Computed values

Crystal & Case & Theory & Result \\
\hline
transition state of the gas-phase ligand exchange NbBr5 + SiH3N(CH3)2 → Nb(N(CH3)2)Br4 + SiH3Br & singlet path & ωB97X-D3(BJ) & bond-forming Si···Br distance 2.37 angstrom; Mayer bond order of the incipient Si···Br bond 0.77 \\
gaseous SiBr(NMe2)3 & name: bromotris(dimethylamino)silane & ωB97X-D3(BJ) & r(Si-Br) 2.266 angstrom; r(Si-N) (center to ligand) 1.701 angstrom; min ∠Br-Si-N 106 °; max. bond angle Br-Si-N 107 °; narrowest N–Si–N angle 110 °; θ$_{max}$(N–Si–N) 113 ° \\
the second transition state in the aqueous cleavage of the Si-Br bond of Si(SiH3)3-Br (a cluster model of silicon after a halogen's etch) by HO2⁻ (keeping its O-O bond) & 3 further explicit waters, etchant at 1 mol/L, associative path; at this point: Si-Br breaks and H transfer & B3LYP-D4/C-PCM & Si–Br distance to the leaving group 3.070 angstrom; magnitude of the imaginary wavenumber 346 1/cm \\
intermediate in the aqueous cleavage of the Si-Br bond of SiH(SiH3)2-Br (a cluster model of silicon after a halogen's etch) by water & 3 further explicit waters, in pure water, associative path; at this point: adduct & B3LYP-D4/C-PCM & Si–Br distance to the leaving group 2.794 angstrom; new Si–O bond length 1.857 angstrom; angle subtended at the central atom by the added group and the leaving group 176 ° \\